Q: What does DFT (PBE) give for In2PAs(110) (I-42d, tetragonal) (8.6 Å slab)?
A: The conduction band minimum below the vacuum level is 4.08 eV.

Task: estimate the DFT (PBEsol) result for a thin film exposing the (110) face of CsI (ca. 10 Å thick, outermost cesium exchanged for rubidium).
Answer: conduction band minimum below the vacuum level 2.06 eV

Task: estimate the HSE06@PBE result for a two-dimensional crystal of BN (Fmm2, orthorhombic) (3-layer-thick film).
Answer: conduction band minimum below the vacuum level 1.42 eV
Experimentally, BN (cubic, F-43m) has an electron affinity of -0.3 eV.

Task: estimate the hybrid DFT (HSE06) result for a two-dimensional crystal of TiSSe.
Answer: conduction band minimum below the vacuum level 5.43 eV

Task: estimate the DFT (PBEsol) result for MgO(001) (Fm-3m, cubic) (10.5 Å slab).
Answer: conduction band minimum below the vacuum level 1.61 eV
As measured, MgO (Fm-3m) has an electron affinity of 1 eV.

Task: estimate the optB86b-vdW result for orthorhombic SnS(010) (Pnma, orthorhombic) (4.0 Å slab).
Answer: conduction band minimum below the vacuum level 3.99 eV
In experiments on SnS (Pnma), the electron affinity is 3.65 eV (single crystal, 300 K, XPS and IPES).

Task: estimate the HSE06@PBE result for LuInO3(0001) (R-3, rhombohedral) (9.8 Å slab).
Answer: conduction band minimum below the vacuum level 1.44 eV

Task: estimate the DFT (PBE) result for InGaAl2P4(010) (Cm, monoclinic) (3.9 Å slab).
Answer: conduction band minimum below the vacuum level 3.74 eV

Task: estimate the DFT (r2SCAN) result for the (010) surface of HgP4 (P21/c) (7.8 Å film).
Answer: conduction band minimum below the vacuum level 4.45 eV

Q: What does HSE06@PBE give for tetragonal HfO2(100) (5.4 Å slab)?
A: The conduction band minimum below the vacuum level is 1.73 eV.
Experimentally, HfO2 (phase not stated) has an electron affinity of 2.7 eV.

Task: estimate the PW91 result for Pb2SSe(100) (P4/nmm, tetragonal) (8.6 Å slab).
Answer: conduction band minimum below the vacuum level 3.50 eV

Q: What does r²SCAN+D3(BJ) give for a two-dimensional crystal of SnSSe (P2_1/m, monoclinic) (3-layer-thick film)?
A: The conduction band minimum below the vacuum level is 5.26 eV.

Q: What does HSE06@PBE give for a sheet of WMoS4 (Cm) (1 layer)?
A: The conduction band minimum below the vacuum level is 3.69 eV.

Q: What does SCAN give for InGaAlSb3(11-20) (P3m1, trigonal) (8.9 Å slab)?
A: The conduction band minimum below the vacuum level is 3.99 eV.

Q: What does DFT (PBEsol) give for Na3LiS4(11-20) (P-6m2, hexagonal) (6.5 Å slab)?
A: The conduction band minimum below the vacuum level is 3.00 eV.

Task: estimate the DFT (PBEsol) result for zinc-blende CdO(110) (10.8 Å slab).
Answer: conduction band minimum below the vacuum level 5.36 eV